First-principles data

| formula | symmetry | method | result |
|---|---|---|---|
| BaScGa2 | P4/mmm | DFT-r2SCAN | real part ε_1 of the complex permittivity for 633 nm light -3.0; ε″(633 nm) 25 |
| TaMo3 | P4/nmm | DFT-r2SCAN | number of electrons in occupied 5d states per Ta atom 3.8; normalized first moment of the occupied Ta 5d projected density of states about E_F -2.49 eV; number of electrons in occupied 4d states per Mo atom 5.2; normalized first moment of the occupied Mo 4d projected density of states about E_F -2.64 eV |
| Sc4P3Te | P63/mmc, no. 194 | DFT-r2SCAN | elastic tensor component C11 174 GPa; elastic tensor component C12 50.6 GPa; elastic tensor component C13 57.9 GPa; elastic tensor component C33 159 GPa; elastic tensor component C44 75.2 GPa |
| VTeI | P21/m | r2SCAN+rVV10 | hole mass m_h along the layers 1.7 mₑ; hole density-of-states effective mass 1.1 mₑ; valence band effective density of states N_v at room temperature 3e+19 cm⁻³; energy offset ΔE to the next same-spin valence band 0.33 eV; energy spacing ΔE between the α- and β-spin valence-band tops 0.24 eV |
| YBiTe | P4/nmm, no. 129 | r2SCAN+rVV10 | Bader partial charge averaged over Y sites 1.77 e; Bader partial charge averaged over Bi sites -0.52 e; Bader partial charge averaged over Te sites -1.26 e |
| Eu2AgSi3 | Fddd | DFT-r2SCAN | logarithmic volume derivative of the magnetic moment 0.02; bulk modulus 62.7 GPa |
| BiTiTaO6 | P-31c | r2SCAN shifted to the HSE06 gap + spin-orbit coupling | n_o(589 nm) 2.48; index of refraction for c-polarized light (589 nm) 2.45 |
| La2MgZn2 | P4/mbm, no. 127 | DFT-r2SCAN | number of electrons in occupied 5d states per La atom 2.8; normalized first moment of the occupied La 5d projected density of states about E_F -1.39 eV; number of electrons in occupied 4f states per La atom 0.1; normalized first moment of the occupied La 4f projected density of states about E_F -0.88 eV; number of electrons in occupied 3d states per Zn atom 9.9; normalized first moment of the occupied Zn 3d projected density of states about E_F -7.27 eV |